| Formula | Space group | Method | Lowest zone-centre optic mode frequency (negative when imaginary) [1/cm] |
|---|---|---|---|
| Al₄Ni₅Ta | P4/mmm | r²SCAN | 81.03 |
| CaIr₃Ti₂ | P4/mmm | GGA-PBEsol | 64.85 |